Si(111), with one H on each top Si atom, ordered monolayer of the alkene C6H12 (Si-H* + R-CH=CH2 → Si-CH2CH2R*, R = butyl)
functional: optB88-vdW on rev-vdW-DF2 geometries
remark: not checked against measurements; a small difference, which magnifies errors
ΔE_rxn per additional molecule for a coverage change from 3.13 to 3.91 nm⁻² (exothermic if negative): -1.9 eV
ΔE_rxn per additional molecule for a coverage change from 3.91 to 5.21 nm⁻² (exothermic if negative): -0.5 eV

W(110)–monoclinic HfO2(010)–W(110) junction with O added at an areal density of 5.6 nm⁻², added O atom (bonded to 1 Hf at 2.00 Å and 2 W at 2.03 to 2.09 Å; 1.5 Å into the monoclinic HfO2(010) from the electrode's outer plane) at interstitial O (1.5 Å into the monoclinic HfO2(010) from the electrode's outer plane) in a stack
functional: LAK ΔSCF on r²SCAN geometries
remark: atoms' shifts narrowly missed their lab check; one small model of the interface; the oxide's binding energies are probably too high
O 1s core-level binding energy referenced to E_F and calibrated against one experimental peak: 530.21 eV

L21 Cu2TiAl
functional: r2SCAN
remark: not checked against measurements
electron-phonon coupling parameter: 0.283
λ_tr: 0.332
ω_ln (log-averaged phonon frequency): 16.8 meV

a-InGaZnO4 (low density, 5.24 g/cc), Zn atom (bonded to 3 O; to 4 O without the defect; 1.60 Å from the defect) at an O vacancy holding one H (charge -1; as H on metal; the missing O was bonded to 1 In, 2 Ga and 1 Zn; nearest metals Zn at 1.6 Å, In at 2.0 Å, Ga at 2.3 Å, In at 3.2 Å and Ga at 3.4 Å)
functional: HSE06 on r²SCAN geometries
remark: such values missed their lab check; a learned potential made the glass; it may ionize in a larger cell; metals trap two of the electrons, and in HSE06 such forms are almost never as stable as charge +1
zinc-67 quadrupolar coupling C_Q: 17.8 MHz

gas-phase ion-pair formation e⁻ + In(MeCp) → In⁺ + MeCp⁻ + e⁻
functional: ωB97M-V//ωB97X-D3(BJ)
remark: not checked against measurements
thermochemical threshold at 0 K: 7.20 eV

wurtzite Al0.67Sc0.33N with Be on 18.8% of the cation sites and compensating vacancies on 6.25% of the N sites, stress-free, Al23Sc16Be9N45 SQS supercell, one configuration
functional: r²SCAN+rVV10
mass density: 3.163 g/cm3
effective polar phonon frequency perpendicular to c: 593 cm^-1
effective frequency of polar phonons polarized along c: 428 cm^-1

HfO2/SiO2 on Si(001) (model 2), Si dangling bond (backed by three Si) (charge -1; 0.4 Å into the Si from the Si/SiO2 interface at the channel's upper face; nearest its centre are Si at 0.0 Å, Si at 2.3 Å and Si at 2.4 Å) in a stack
functional: PBEsol on HSE06 geometries
remark: atoms' shifts narrowly missed their lab check; one small model of the interface
mean initial-state Si 2p core-level shift (CLS) in binding energy due to the defect for 2 atoms at 3.8 Å from its centre: -0.34 eV
initial-state shift in the 1s binding energy of one oxygen atom caused by the defect centered 3.9 Å away: -0.23 eV
mean initial-state Si 2p core-level shift (CLS) in binding energy due to the defect for 3 atoms at 4.0 Å from its centre: -0.29 eV
mean initial-state Si 2p core-level shift (CLS) in binding energy due to the defect for 2 atoms at 4.1 Å from its centre: -0.29 eV
initial-state shift in the 2p binding energy of one silicon atom caused by the defect centered 4.2 Å away: -0.32 eV
initial-state shift in the 1s binding energy of one oxygen atom caused by the defect centered 4.2 Å away: -0.09 eV

gaseous InMeF(dmp)⁺, doublet, cation of: (3-dimethylaminopropyl)fluoro(methyl)indium
functional: ωB97X-D3(BJ)
minimum center–ligand bond length r(In–C): 2.103 Å
largest In–C separation between centre and ligand: 2.515 Å
In–F distance: 1.942 Å
In–N distance: 2.233 Å
C–In–C angle: 112 °
smallest angle subtended at indium by its carbon and fluorine neighbours: 90 °

silicon nitride [P6_3/m], cleavage along the (10-11) plane, β-Si3N4-type structure, cut between atomic planes 0.26 Å apart, with N outermost on both sides
functional: r2SCAN
maximum atomic moment m_max at a rigid cleavage opening of 1.9 Å: 0.52 μB
maximum atomic moment m_max at a rigid cleavage opening of 2.6 Å: 0.54 μB
maximum atomic moment m_max at a rigid cleavage opening of 3.6 Å: 0.55 μB
maximum local magnetic moment at large rigid separation: 0.55 μB

neutral aqueous hydrolysis of Si(SiH3)2(OH)–GeH3 (a cluster mimicking SiGe) at the Si–Ge bond, model with 3 extra explicit waters, reacting directly in pure water without forming an adduct
functional: ωB97M-V/C-PCM//B3LYP-D4
remark: this method missed its lab check
ΔG(separated reactants → reactant complex) at 25 °C: 15.5 kJ mol⁻¹
ΔG of the intermediate vs. separated reactants (bond broken, new group bound to the center, 25 °C): 81.2 kJ mol⁻¹
Gibbs free energy of the product complex relative to the separated reactants at 25 °C: -57.4 kJ mol⁻¹

MoO2I* dissociation to MoO2* + I* at the (110) surface of molybdenum
functional: harmonic transition-state theory on optB88-vdW//rev-vdW-DF2
remark: the same calculation in rev-vdW-DF2 missed its lab check on barriers; a bond is so stretched that an adsorbate may be little more than its pieces
log10(k_1/s⁻¹), forward step, T = 200 °C: 11.4
log10(k_1/s⁻¹), forward step, T = 300 °C: 11.5
log10(k_1/s⁻¹), forward step, T = 400 °C: 11.6

neutral Ne atom interacting with a neutral Al atom in vacuum, lowest-energy electronic state found
functional: scalar-relativistic r²SCAN
energy of the HOMO with the atoms 0.1 Å apart: -2.50 eV
energy of the HOMO with the atoms 0.15 Å apart: -2.49 eV
energy of the HOMO with the atoms 0.2 Å apart: -7.09 eV
energy of the HOMO with the atoms 0.25 Å apart: -7.67 eV
energy of the HOMO with the atoms 0.3 Å apart: -6.89 eV
energy of the HOMO with the atoms 0.35 Å apart: -6.25 eV

iridium [Fm-3m], free-standing (110) slab, 0.27 nm thick,, 2 monolayers
functional: RPBE on rescaled r²SCAN geometries
remark: not checked against measurements
energy per atom relative to the bulk crystal at 0 K: 1.141 eV/atom
excess energy normalized by the nominal surface area at 0 K: 1.71 J/m^2

rearranged form of amorphous SiO2 with OH, recoil ejection of OH from the surface, kick along the outward normal to the group OH as a whole, which has 1 O-Si bond to the surface and whose O lies 0.31 Å below the highest atom, 1.45 nm² cell at 0 K
functional: r²SCAN molecular dynamics
remark: not checked against measurements; a learned potential made the glass
est. post-escape outward K.E. of OH (recoil energy 7.304 eV): 0.28 eV
est. post-escape outward K.E. of OH (recoil energy 8.781 eV): 1.98 eV

gaseous BCl2(NH2), name: aminodichloroborane
functional: B2GP-PLYP-D3(BJ)//ωB97X-D3(BJ)
remark: not checked against measurements; the ion is at best metastable
anion vertical detachment energy: 0.69 eV

a 3-atom Pt cluster on bare α-Al2O3(0001), lowest form found, unreacted with the surface
functional: PBEsol
remark: the same calculation in r2SCAN+rVV10 missed its lab check; the program warned about an electronic state; the flat form isn't level
per-atom atomization energy of the supported cluster, to free atoms and the bare surface: 4.07 eV

H_O in a-GaZnO (Ga:Zn = 1:1)
functional: r2SCAN
remark: a learned potential made the glass; not checked against measurements; the RPA puts such levels lower in energy; some of its traps are shallow in r2SCAN, and may ionise in a larger cell
σ[ε(+1/-1)], site-to-site: 0.26 eV
site-to-site variation (standard deviation) of the +1/-1 level, after any energetically favourable hop at each charge: 0.26 eV

clean Si0.75Ge0.25(001)-2×1, band of the Si-Si stretch of SiH bonded to two Cl and Si (mixed with the motion of the slab's own bonds; symmetric Si-Cl stretch of Cl bonded to Si; one mode per cell) at the reacting site after the step SiH2Cl2(g) → SiHCl2* + H* (at the two atoms of one dimer (bare Si and bare Si)), A_cell = 2.4 nm²
functional: PBEsol
remark: the product may have lower forms
d_avg of the bonds involved in the stretching mode: 2.328 Å

one Ga atom on free-standing monolayer 1H-WS2 with one S vacancy in the upper face
functional: RPBE on r²SCAN+rVV10 geometries
remark: not checked against measurements
ΔE‡ for downward passage through the sheet, relative to the landing site on the upper face: 6.00 eV
energy barrier for penetration through the sheet from below, measured from the landing site: 5.54 eV

the Al adatom on Al-terminated C15 Al2Lu(111), ideal cut, lowest-energy termination
functional: PBEsol
remark: the same calculation in r2SCAN missed its lab check on pure metals' adatoms
migration barrier: 0.80 eV
E_a of diffusion, formation energy included, stoichiometric crystal at 300 °C: 1.71 eV

amorphous indium gallium zinc oxide (In:Ga:Zn = 4:1:1 in atomic ratio) with interstitial hydrogen, sample #3 (174 atoms), Fermi level at the CBM, relative to ½H2
functional: HISS
remark: a learned potential made the glass; the activation energy is too high, to judge by measurements
E_f + E_m (lowest formation energy, long-range migration barrier), q = +1: 0.45 eV

Al2O3/4H-SiC(0001), mean line of the regular Si atoms inside the 4H-SiC in a stack
functional: PBEsol ΔSCF on HSE06 geometries
remark: one small model of the interface
silicon 2p photoelectron binding energy E_b below the 4H-SiC valence-band top, calibrated to one experimental reference line: 99.81 eV

reaction Ta(OH)4(g) → Ta(OH)3(g) + OH(g)
functional: ωB97M-V//ωB97X-D3(BJ)
remark: not checked against measurements
BDE at 0 K: 4.37 eV

charge-compensated Mg-doped tetragonal HfO2 (P42/nmc) with Mg on 3.12% of cation sites and vacancies on 1.56% of O sites, epitaxially strained to the (111) plane of the polar phase at -2% biaxial strain, in its own lowest-energy orientation, single Hf31MgO63 SQS
functional: r2SCAN
remark: not checked against measurements; the tetragonal cell is distorted, and is tetragonal only on average
shortest edge length of the pseudo-cubic unit cell: 5.065 Å
b_pc (a_pc ≤ b_pc ≤ c_pc): 5.069 Å
largest pseudocubic lattice parameter: 5.178 Å